1. bare tungsten(110), reaction [C5H13O2Si]* + Mo(CO)6 → [C5H13O2Si]Mo(CO)5* + CO at a full inhibitor layer of trimethoxy(propyl)silane (bound by Si(nPr)(OMe)3 → SiC5H13O2* + CH2O* + ½ H2; 2.0 per nm²), in-plane cell area 1.48 nm²: r2SCAN+rVV10 (remark: not checked against measurements; an unconfirmed saddle) ETS − E(separated reactants) 1.09 eV, reaction barrier from the adsorbed state 1.72 eV
2. gaseous SeCl(NCO), name: chloro(isocyanato)selenium: binary-encounter-Bethe (BEB) theory on Hartree-Fock orbitals with an ωB97M-V threshold (remark: not checked against measurements) total ionisation cross section σ_ion for 70 eV electrons 10.4 Å², total ionisation cross section σ_ion for 100 eV electrons 10.3 Å², total ionisation cross section σ_ion for 200 eV electrons 8.26 Å², total ionisation cross section σ_ion for 500 eV electrons 4.90 Å², total ionisation cross section σ_ion for 1000 eV electrons 2.98 Å²
3. nitrided SiO2/Si(001), O atom (bonded to 2 Si at 1.63 to 1.65 Å with an angle of 122°; 5.6 Å into the amorphous SiO2 from the interface) in a stack: PBEsol ΔSCF on HSE06 geometries (remark: atoms' shifts narrowly missed their lab check; one small model of the interface) O 1s CLS vs. mean BE inside a-SiO2 -0.04 eV, initial-state O 1s core-level shift with respect to the average line position inside the a-SiO2 -0.03 eV, ΔBE(O 1s) from final-state screening (vs. a-SiO2 interior average) -0.01 eV
4. a-In–Ga–Zn–O with cation ratio In:Ga:Zn = 1:2:1, O atom (bonded to 1 In and 2 Ga at 1.91 to 2.05 Å), defect-free, melt-quenched sample 1: LAK on r2SCAN geometries (remark: such values missed their lab check; a learned potential made the glass) ¹⁷O NMR quadrupolar coupling parameter C_Q 5.44 MHz
5. Si2Ti (Cmcm), off-center H on the Si site, Si (4c), 1NN: Si, 2.51 Å: RPBE (remark: not checked against measurements) formation energy relative to the most stable H site in the extreme Ti-rich limit, where a native defect has zero formation energy 0.40 eV, formation energy relative to the most stable H site in the extreme Si-rich limit, where a native defect has zero formation energy 0.90 eV, defect formation energy relative to the lowest-energy H site, with chemical potentials halfway between their extremes 0.40 eV
6. Nb-on-Ta substitutional defect at the 180° ferroelectric domain wall parallel to (11-20) in R3c LiTaO3, Y-type domain wall, defect charge 0, position (0, 0, 0) referred to the paraelectric parent's rhombohedral cell, one defect per 81 Å² in the wall plane: PBEsol on r2SCAN+rVV10 geometries (remark: not checked against measurements) E_bind (defect–wall, positive when attractive) -0.007 eV, absolute value of the defect energy difference between the two domains 0.001 eV
7. GaAs (F-43m) with Ge on 3.12% of the Ga sites (6.9×10²⁰ cm⁻³), periodic array of neutral dopants, at the undoped r2SCAN lattice, no spin-orbit coupling: r²SCAN (remark: not checked against measurements) energy separation of the L valley from the lowest conduction band minimum in the undoped crystal 0.409 eV, conduction valley shift (EL − Ec)_doped − (EL − Ec)_undoped 0.135 eV
8. adsorbate-free (111) surface of CoSi2 with Si/Co/Si as its top three atomic layers, C atom (in C2H5; bonded to 3 H and C) of reacted GaEt3 (split into C4H10Ga (on Co and Si) and C2H5 (on Si)), surface concentration Γ = 0.91 nm⁻²: PBEsol ΔSCF on r2SCAN+rVV10 geometries (remark: not checked against measurements; other products may be lower) ΔBE (C 1s, adsorbate-free surface WF added) vs. C bonded to 3 H and C in TEGa gas -1.19 eV
9. Rh (Fm-3m), decohesion between adjacent (110) planes, cleaved between atomic layers spaced 1.34 Å apart: r²SCAN (remark: r2SCAN probably overstates the clean faces' magnetism) rigid decohesion energy at an opening of 1.05 Å 2.883 J/m2, rigid decohesion energy at an opening of 1.4 Å 3.696 J/m2, rigid decohesion energy at an opening of 1.9 Å 4.490 J/m2, rigid decohesion energy at an opening of 2.6 Å 5.062 J/m2, rigid decohesion energy at an opening of 3.6 Å 5.364 J/m2, energy per unit area to pull the two halves far apart without relaxation 5.459 J/m2
10. the gas-phase reaction BiMe3 + H2O → BiMe2(OH) + CH4: ωB97M(2)//PBE0-D3(BJ) (remark: not checked against measurements; the barrier from the reactants' complex may be much higher) Δ‡H (one step, 298 K, from separated reactants) 158.2 kJ mol⁻¹
11. GaN, Y_Ga defect, using elemental reference phases for the atomic chemical potentials: r2SCAN with HSE06 band edges (remark: not checked against measurements) E_form (EF at midgap) -0.93 eV, preferred defect charge q with the electron chemical potential at mid-gap 0.00 e
12. bare TiN(100), reaction RuO4 → RuO3* + O* at a full inhibitor layer of HCOOH (bound by HCOOH → CHO2* + ½ H2; 5.6 per nm²), 1.78 nm² cell: optB88-vdW//r2SCAN+rVV10 (remark: not checked against measurements; a product has no bond to the surface, and might desorb) ΔEr for forming the adsorbed products from the non-interacting reactants -0.17 eV
13. an O vacancy near the interface of amorphous Al2O3 on amorphous InGaZnO4, 1.2 Å into the amorphous Al2O3 from interface 1, at a site bonded to 2 Al + 1 Ga: HSE06 (remark: one site in one model; this method missed its lab check) Fermi-contact term A_iso for Ga-69, atom of highest spin density, q = +1 2643.9 MHz
14. CH3C(C)CH2 adsorbed on Si-terminated TaSi2(10-12): optB88-vdW//rev-vdW-DF2 (remark: the same calculation in rev-vdW-DF2 missed its lab check; the surface itself rearranges) formation energy w.r.t. CH4(g) + H2(g) 3.00 eV
15. gas-phase dissociation TiCp(OMe)3 → Ti(OMe)3 + Cp: ωB97M-V//ωB97X-D3(BJ) (remark: not checked against measurements) bond dissociation energy (BDE) at 0 K 2.83 eV
16. an isolated pair of neutral Al and Sr atoms, lowest electronic state found, head-on collision, by centre-of-mass energy: scalar-relativistic Hartree-Fock (remark: not checked against measurements) r_min(E = 1 eV) 2.460 Å, r_min(E = 3 eV) 2.143 Å, r_min(E = 10 eV) 1.730 Å, r_min(E = 30 eV) 1.378 Å, r_min(E = 100 eV) 1.031 Å, r_min(E = 300 eV) 0.736 Å